Hf1 Pt1 S3 Te1 (P3m1); r2SCAN; calculated Eg^dir: 1.149 eV
Bi2Ga2Te3S3 (Pm), on the lattice of Bi2In2Te3S3; sX-LDA; calculated Eg^dir: 0.670 eV
Ba4 Cl10 Sn1 (I4/m); HSE06; calculated Eg^dir: 5.121 eV; harmonic mean of the directional hole effective masses: 2.350 m₀
CsCl-type strontium sulfide, pressure: 3 GPa; SOGGA11-X; calculated Eg^dir: 4.591 eV; vs experiment: SrS (NaCl type, Fm-3m) at ambient pressure: smallest direct gap 4.83 eV (single crystal, 2 K, direct gap at X point)
Na1 O5 P1 Zr1 (C2/c); B1WC; calculated Eg^dir: 5.761 eV
C4HClN2S2 (P21/c), pressure: 1.5 GPa; HSE06+D3(BJ); calculated Eg^dir: 2.286 eV
C12H12N2Te2 (P-1), -1.2% [001] uniaxial strain; HSE06+D3(BJ); calculated Eg^dir: 2.152 eV; harmonic mean of the directional hole effective masses: 1.271 m₀
Br2 K4 O1 (I4/mmm); HSE06@PBE; calculated Eg^dir: 2.482 eV
Al7 As3 P4 (R3m); HSE06; calculated Eg^dir: 2.940 eV
Zn2SeO (P-4m2); r2SCAN; calculated Eg^dir: 0.965 eV
C28H24N2O4S4 (P-1), pressure: 1 GPa; HSE06+D3(BJ) (remark: doubtful: the cell isn't fully relaxed); calculated Eg^dir: 1.936 eV
In2 S1 Se2 (P-3m1); HSE06+D3(BJ); calculated Eg^dir: 1.485 eV
Co1 Cu1 Se4 Sn1 (Imma); r2SCAN; calculated Eg^dir: 0.293 eV
Ge2 Pb1 Si5 (Pmm2); r2SCAN (remark: doubtful: the gap is so narrow that the bands may be crossed or inverted); calculated Eg^dir: 0.355 eV
C4H7BrINS2 (Cc); M08-HX; calculated Eg^dir: 5.974 eV
Ba1 Br6 Ge1 (Fm-3m); GW (G₀W₀@r2SCAN); calculated Eg^dir: 3.274 eV
MgHgZn2Te4 (Amm2), -1% biaxial strain in the (010) plane; MN12-SX; calculated Eg^dir: 1.362 eV
GeCl2F2 (Fdd2); DD-r2SCANH; calculated Eg^dir: 8.990 eV
Al5 As3 Se3 (Pmm2), pressure: 1 GPa; DD-r2SCANH; calculated Eg^dir: 2.320 eV
Ca1 Mg1 O10 Ti4 (Amm2), -0.5% [001] uniaxial strain; LDA; calculated Eg^dir: 2.823 eV
Al1 Ga1 In6 N8 (P3m1), -1.2% isotropic strain within the (0001) plane; r2SCAN; calculated Eg^dir: 0.686 eV
Cd2Zn3Se3Te2 (R3m); HSE06; calculated Eg^dir: 0.859 eV
C2 N2 S3 (Pnma), pressure: 8 GPa; rev-vdW-DF2; calculated Eg^dir: 2.194 eV
C20H16Cl4Cu4N4 (P-1); LDA; calculated Eg^dir: 1.138 eV
As1 Br5 Sr4 (C2/m); HSE06; calculated Eg^dir: 2.710 eV
Ag2 Li1 Sb1 Se4 (I-42m); HSE06; calculated Eg^dir: 1.127 eV; harmonic mean of the directional hole effective masses: 0.371 m₀
In5 S9 Sb1 (P31m); HSE06+D3(BJ); calculated Eg^dir: 2.326 eV
KNbO3 (Pm-3m), +3% uniaxial strain along [001], other dimensions held; HSE06; calculated Eg^dir: 3.443 eV; median energy of optical transitions: 6.958 eV; E(ε) − E(0): 13.71 meV/atom; σ (uniaxial, tension positive): 11.19 GPa
Cd3ZnSSe3 (P3m1), +1.5% uniaxial strain along [1-100], other dimensions held; PBEsol; calculated Eg^dir: 0.469 eV
Hf3 S8 Zr1 (R-3m), at the lattice parameters of Hf3VS8; r2SCAN+D3(BJ); calculated Eg^dir: 0.958 eV
Cd1 Mg1 Te2 (Amm2), +1% [010] uniaxial strain; revM11; calculated Eg^dir: 6.269 eV; median energy of optical transitions: 9.756 eV
Mo1 Se6 W2 (P-6m2), -1.5% isotropic strain within the (0001) plane; LDA; calculated Eg^dir: 1.537 eV